Computed values

| formula | symmetry | system | method | remark | a_iso(²⁷Al) [MHz] | ²⁷Al dipolar hyperfine coupling b (A∥ = a_iso + 2b) [MHz] |
|---|---|---|---|---|---|---|
| wurtzite AlN | P63mc | Ge on Al's site next to interstitial H, charge -1, spin 1/2, about Cs symmetry, nucleus: Al with 4 N at 1.84 to 1.91 Å, 3.3 Å from the atom with the most spin, mean of 2 alike | r²SCAN on HSE06 geometries | this charge is never the stable one; rough, as it's sensitive to the k-mesh; the isotropic part lacks core polarization | -6.23 | -0.38 |